PtAu₂Zn (space group P4/mmm)
functional: HSE06
calculated electronic band gap: 0.0 eV

Ir₅Rh (space group P4/mmm)
functional: PBEsol
average volume per atom: 14 Å³ per atom

AuCuInGaTe₄ (space group I4̄)
functional: HSE06
effective mass of electrons: 0.06 m_e

BaAg₂VS₄ (space group I222)
functional: r2SCAN
density of states N(E) averaged over approximately EF ± 0.4 eV: 0.258 states/eV per atom
near-EF spin polarization: 91.68 %
largest local magnetic moment (spin contribution): 1.026 μB